Computed values

At the harmonic transition-state theory on optB88-vdW//rev-vdW-DF2 level, the reaction RhCl(CO)* → RhCl* + CO* on Rh(211) precovered with 15.0 O per nm² (1.07 nm² cell) (remark: the same calculation in rev-vdW-DF2 missed its lab check on clean surfaces' barriers; the surface itself rearranges; the layer rearranges into a higher form than its reference, and a lower one may exist; the search may have missed a lower arrangement of the layer) shows a log10 of the forward rate constant in s⁻¹ (200 °C) of -8.9, a log10 of the forward rate constant in s⁻¹ (300 °C) of -4.9 and a log10 of the forward rate constant in s⁻¹ (400 °C) of -2.0.
At the harmonic transition-state theory on r2SCAN+rVV10//rev-vdW-DF2 level, the reaction Ru(dmpd)2* → Ru(CH3C(CH)CHC(CH2)CH3)(dmpd)* + H* on Ru(10-15) precovered with 5.9 NH per nm² (1.69 nm² cell, dmpd: 2,4-dimethylpentadienyl) (remark: the same calculation in rev-vdW-DF2 missed its lab check on clean surfaces' barriers; the layer rearranges into a higher form than its reference, and a lower one may exist; the search may have missed a lower arrangement of the layer; may be too fast, as any rise to the separated fragments isn't counted) shows a log10 of the forward rate constant in s⁻¹ (200 °C) of 11.7, a log10 of the forward rate constant in s⁻¹ (300 °C) of 11.9, a log10 of the forward rate constant in s⁻¹ (400 °C) of 12.1 and a log10 of the reaction probability per collision from the gas (300 °C, if the layer doesn't block it) of 0.0.
At the harmonic transition-state theory on rev-vdW-DF2 level, the reaction Mo(PhMe)2* → Mo(PhMe)* + PhMe* on Mo(110) precovered with 9.1 NH per nm² (1.75 nm² cell) (remark: this method missed its lab check on clean surfaces' barriers; the layer has a lower arrangement that the search missed; the path may rise further; only an estimate, as no saddle converged; may be too fast, as any rise to the separated fragments isn't counted) shows a log10 of the forward rate constant in s⁻¹ (200 °C) of 5.4, a log10 of the forward rate constant in s⁻¹ (300 °C) of 6.7 and a log10 of the forward rate constant in s⁻¹ (400 °C) of 7.5.
At the harmonic transition-state theory on r2SCAN+rVV10//rev-vdW-DF2 level, the reaction Al(EtCp)(CH3)* → Al(EtCp)* + CH3* on Al/Ir-terminated IrAl(110) (remark: the same calculation in rev-vdW-DF2 missed its lab check on barriers; an adsorbate's ring lies on the surface, and has nearly left its metal; close to its periodic image, so may depend on the cell's size; a lower path, on which other bonds change too, may exist; a much lower path may exist) shows a log10 of the forward rate constant in s⁻¹ (200 °C) of -7.0, a log10 of the forward rate constant in s⁻¹ (300 °C) of -3.8 and a log10 of the forward rate constant in s⁻¹ (400 °C) of -1.5.
According to harmonic transition-state theory on RPBE//rev-vdW-DF2, cyclo[CH2CH2CH2CH2CH2CH2CH2CH2]* → cyclo[CH2CH2CH2CH2CH2CH2CH2CH]* + H* on Pt(111) (remark: the reactant is unbound in this method, so this means little) has a log10 of the forward rate constant in s⁻¹ (200 °C) of 3.4, a log10 of the forward rate constant in s⁻¹ (300 °C) of 5.0 and a log10 of the forward rate constant in s⁻¹ (400 °C) of 6.2.
At the harmonic transition-state theory on r2SCAN+rVV10//rev-vdW-DF2 level, O3(ads) → O2(ads) + O(ads) on Ir(211) at a CH2CHCH2 precoverage of 1.8 nm⁻² (1.09 nm² cell) (remark: the same calculation in rev-vdW-DF2 missed its lab check on clean surfaces' barriers; a stray imaginary mode, so a lower structure may lie near; an adsorbed state may be short-lived; it may split as it lands; no saddle, as the path falls straight to the products) shows a log10 of the forward rate constant in s⁻¹ (200 °C) of 12.1, a log10 of the forward rate constant in s⁻¹ (300 °C) of 12.1 and a log10 of the forward rate constant in s⁻¹ (400 °C) of 12.1.
At the harmonic transition-state theory on RPBE//rev-vdW-DF2 level, the reaction SiH2I2* → SiHI2* + H* on Co/Si-terminated CoSi(100) precovered with 5.1 I per nm² (1.17 nm² cell) (remark: it may split as it lands; the layer rearranges into a higher form than its reference, and a lower one may exist; the search may have missed a lower arrangement of the layer; the reactant is unbound in this method, so this means little) shows a log10 of the forward rate constant in s⁻¹ (200 °C) of -3.8, a log10 of the forward rate constant in s⁻¹ (300 °C) of -0.9 and a log10 of the forward rate constant in s⁻¹ (400 °C) of 1.2.
At the harmonic transition-state theory on optB88-vdW//rev-vdW-DF2 level, the elementary step WO2(C2H5)Cl* + H* → WO2Cl* + C2H6* on W(110) (remark: the same calculation in rev-vdW-DF2 missed its lab check on barriers) shows a log10 of the forward rate constant in s⁻¹ (200 °C, per site at unit coverages) of -3.5, a log10 of the forward rate constant in s⁻¹ (300 °C, per site at unit coverages) of -0.6, a log10 of the forward rate constant in s⁻¹ (400 °C, per site at unit coverages) of 1.5 and a log10 of the backward rate constant in s⁻¹ (300 °C, per site at unit coverages) of 0.6.